compound & space group & case & theory & remark & result \\
\hline
ζ′-Ag2Ga & - & under biaxial strain of -0.5% in the (0001) plane & WC & doubtful & density of states N(E) averaged over approximately EF ± 0.2 eV 0.292 states/eV per atom \\
Ti2NbTa2C5 & R3m, #160 & - & DFT (r2SCAN) & - & density of states N(E) averaged over approximately EF ± 0.2 eV 0.288 states/eV per atom \\
Sn2SSe2Te & P3m1, #156 & - & DFT-LDA & - & density of states N(E) averaged over approximately EF ± 0.2 eV 0.560 states/eV per atom \\
Zr2MoHfSi4 & Pm, #6 & - & SCAN & - & density of states N(E) averaged over approximately EF ± 0.2 eV 0.452 states/eV per atom \\
Hf5C2N3 & R-3m & -1.2% biaxial strain in the (0001) plane & optB88-vdW & - & density of states N(E) averaged over approximately EF ± 0.2 eV 0.229 states/eV per atom \\
Sr2ZrRuO6 & I4/m, #87 & +4.5% (001) biaxial strain, out-of-plane dimension fixed & DFT (r2SCAN) & - & density of states N(E) averaged over approximately EF ± 0.2 eV 0.253 states/eV per atom; spin polarization around the Fermi energy -100 %; highest spin magnetic moment among all atomic sites 1.482 Bohr magnetons; energy relative to the unstrained structure 55.59 meV/atom; direction-averaged in-plane stress σip (positive for tension) 13.69 GPa \\
Pt2PdNiGe4 & Pm, #6 & - & vdW-DF-cx & - & density of states N(E) averaged over approximately EF ± 0.2 eV 0.311 states/eV per atom \\
Hf2Zr2N3 & R3m, #160 & - & DFT (PBEsol) & - & density of states N(E) averaged over approximately EF ± 0.2 eV 0.632 states/eV per atom \\
LiHg2Al2 & P4/nmm, #129 & - & DFT (PBEsol) & doubtful & density of states N(E) averaged over approximately EF ± 0.2 eV 0.376 states/eV per atom \\
GdYSi4 & I-4m2, #119 & - & WC & - & density of states N(E) averaged over approximately EF ± 0.2 eV 0.475 states/eV per atom; spin polarization around the Fermi energy -13.69 %; highest spin magnetic moment among all atomic sites 6.877 Bohr magnetons \\
Si3CGe2 & P3m1 & - & GFN1-xTB (tight binding) & - & density of states N(E) averaged over approximately EF ± 0.2 eV 0.073 states/eV per atom \\
MnCoB2 & Pmn21 & -2.4% uniaxial strain along [001] & DFT (PBE) & - & density of states N(E) averaged over approximately EF ± 0.2 eV 0.507 states/eV per atom; spin polarization around the Fermi energy -45.05 %; highest spin magnetic moment among all atomic sites 1.736 Bohr magnetons; energy relative to the unstrained structure 5.991 meV/atom; σ (uniaxial, tension positive) -9.972 GPa \\
WReTe4 & P-6m2 & at 4 GPa & r2SCAN+rVV10 & - & density of states N(E) averaged over approximately EF ± 0.2 eV 0.532 states/eV per atom \\
CdHgBiF & P-6m2, #187 & - & DFT-LDA & - & density of states N(E) averaged over approximately EF ± 0.2 eV 0.239 states/eV per atom; mean Fermi speed 6.217 10⁵ m/s \\
SrPd & Cmcm, #63 & - & DFT (PBE) & doubtful & density of states N(E) averaged over approximately EF ± 0.2 eV 0.286 states/eV per atom \\
Ga2AsBi & R3m & - & r2SCAN+D3(BJ) & - & density of states N(E) averaged over approximately EF ± 0.2 eV 0.071 states/eV per atom \\